In12RhLa4 in No. 229
functional: DFT (r2SCAN)
electron-phonon interaction constant λel-ph: 0.29
share of the total EPC constant due to the three lowest-frequency phonon branches: 11 %
SC transition temperature (Tc): 0.00 K
anisotropic Tc: 0.00 K
Sommerfeld constant γ including the electron-phonon factor (1 + λ): 17 mJ/(K² mol of formula units)
density of states at the Fermi level for both spins: 0.33 per eV per atom

Nb4Co4Si7 in I4/mmm
functional: DFT (r2SCAN)
electron-phonon interaction constant λel-ph: 0.35
share of the total EPC constant due to the three lowest-frequency phonon branches: 4 %
SC transition temperature (Tc): 0.15 K
anisotropic Tc: 0.22 K
Tc^McMillan: 0.17 K
Tc (Allen-Dynes): 0.17 K

Pd3Tl2S2 in R-3m
functional: PBEsol with spin–orbit coupling
electron-phonon interaction constant λel-ph: 0.35
share of the total EPC constant due to the three lowest-frequency phonon branches: 29 %
SC transition temperature (Tc): 0.00 K
anisotropic Tc: 0.00 K
Sommerfeld constant γ including the electron-phonon factor (1 + λ): 9.3 mJ/(K² mol of formula units)
density of states at the Fermi level for both spins: 0.42 per eV per atom

Au2Bi in Fd-3m
functional: PBEsol with spin–orbit coupling
electron-phonon interaction constant λel-ph: 0.56
share of the total EPC constant due to the three lowest-frequency phonon branches: 35 %
SC transition temperature (Tc): 0.67 K
anisotropic Tc: 0.70 K
Tc^McMillan: 0.75 K
Tc (Allen-Dynes): 0.77 K
observed: superconducting temperature 1.8 K

GaRh4La2Ge3 in No. 115
functional: DFT (r2SCAN)
electron-phonon interaction constant λel-ph: 0.85
share of the total EPC constant due to the three lowest-frequency phonon branches: 46 %
SC transition temperature (Tc): 4.3 K
anisotropic Tc: 4.5 K
Tc^McMillan: 4.7 K
Tc (Allen-Dynes): 4.9 K

Zr3As in No. 86
functional: DFT (PBEsol)
electron-phonon interaction constant λel-ph: 0.48
share of the total EPC constant due to the three lowest-frequency phonon branches: 6 %
SC transition temperature (Tc): 0.93 K
anisotropic Tc: 1.0 K
Tc^McMillan: 1.0 K
Tc (Allen-Dynes): 1.1 K

BaRhCuZn in R3m
functional: DFT (r2SCAN)
electron-phonon interaction constant λel-ph: 0.37
share of the total EPC constant due to the three lowest-frequency phonon branches: 46 %
SC transition temperature (Tc): 0.00 K
anisotropic Tc: 0.00 K
Sommerfeld constant γ including the electron-phonon factor (1 + λ): 6.5 mJ/(K² mol of formula units)
density of states at the Fermi level for both spins: 0.51 per eV per atom

NiYB4 in No. 139
functional: DFT (r2SCAN)
electron-phonon interaction constant λel-ph: 0.27
share of the total EPC constant due to the three lowest-frequency phonon branches: 4 %
SC transition temperature (Tc): 0.00 K
anisotropic Tc: 0.00 K
Sommerfeld constant γ including the electron-phonon factor (1 + λ): 4.9 mJ/(K² mol of formula units)
density of states at the Fermi level for both spins: 0.27 per eV per atom

PdCoP in No. 129
functional: DFT (r2SCAN)
electron-phonon interaction constant λel-ph: 0.13
share of the total EPC constant due to the three lowest-frequency phonon branches: 32 %
SC transition temperature (Tc): 0.00 K
anisotropic Tc: 0.00 K
Sommerfeld constant γ including the electron-phonon factor (1 + λ): 1.8 mJ/(K² mol of formula units)
density of states at the Fermi level for both spins: 0.22 per eV per atom

ZnBa2 in No. 139
functional: DFT (r2SCAN)
electron-phonon interaction constant λel-ph: 0.49
share of the total EPC constant due to the three lowest-frequency phonon branches: 40 %
SC transition temperature (Tc): 0.53 K
anisotropic Tc: 0.72 K
Tc^McMillan: 0.59 K
Tc (Allen-Dynes): 0.60 K

TiP2 in Pnma
functional: DFT (r2SCAN)
electron-phonon interaction constant λel-ph: 0.23
share of the total EPC constant due to the three lowest-frequency phonon branches: 15 %
SC transition temperature (Tc): 0.00 K
anisotropic Tc: 0.00 K
Sommerfeld constant γ including the electron-phonon factor (1 + λ): 1.7 mJ/(K² mol of formula units)
density of states at the Fermi level for both spins: 0.19 per eV per atom

Zn5Ba in No. 63
functional: DFT (r2SCAN)
electron-phonon interaction constant λel-ph: 0.45
share of the total EPC constant due to the three lowest-frequency phonon branches: 19 %
SC transition temperature (Tc): 0.45 K
anisotropic Tc: 0.47 K
Tc^McMillan: 0.52 K
Tc (Allen-Dynes): 0.53 K